First-principles data

compound, space group, method, result
lutetium zinc silicide LuZnSi, #187, PBEsol, density ρ 8.28 g/cm3; DOS at EF 0.36 per eV per atom
barium gold germanide BaAuGe, #198, r2SCAN, density ρ 8.09 g/cm3; decomposition energy (negative if stable) 32 meV/atom; atomisation energy per atom 3.84 eV/atom; DOS at EF 0.29 per eV per atom
Ca3Cd2N, P-3m1, r2SCAN, density ρ 3.95 g/cm3; atomisation energy per atom 2.69 eV/atom; DOS at EF 0.642 per eV per atom
Pb2O4C, #12, r²SCAN+rVV10, density ρ 7.67 g/cm3; atomisation energy per atom 5.03 eV/atom
lithium iridium sulfide LiIrS2, #62, r2SCAN, density ρ 7.24 g/cm3; decomposition energy (negative if stable) 48 meV/atom; atomisation energy per atom 4.49 eV/atom
Ti4PbC2Bi, #187, r2SCAN, density ρ 8.32 g/cm3; decomposition energy (negative if stable) 36 meV/atom; atomisation energy per atom 5.52 eV/atom; DOS at EF 0.61 per eV per atom
CaPtN, P4/mmm, PBEsol, density ρ 8.53 g/cm3; DOS at EF 0.33 per eV per atom
lithium calcium silicide Li2CaSi, #59, r2SCAN, density ρ 1.64 g/cm3; decomposition energy (negative if stable) -34 meV/atom; atomisation energy per atom 2.86 eV/atom; DOS at EF 0.11 per eV per atom